DFT results

(110) Pt4Pd5Zn surface (Pmmm), film thickness 9.0 Å
functional: GGA-PBEsol
surface energy γ: 1.7 J/m^2

Ta4Pd (Fmmm), (010) surface, 9.0 Å film
functional: r²SCAN+SOC
remark: doubtful: it includes the strain energy of another functional's geometry
surface energy γ: 2.4 J/m^2

(001) ScSi surface (Pnma), film thickness 5.3 Å
functional: HSE
remark: doubtful: it includes the strain energy of another functional's geometry
surface energy γ: 1.8 J/m^2

Zr3Rh2AuAl3 (P-62m), (10-10) surface, 18.8 Å film
functional: HSE
remark: doubtful: it includes the strain energy of another functional's geometry
surface energy γ: 2.2 J/m^2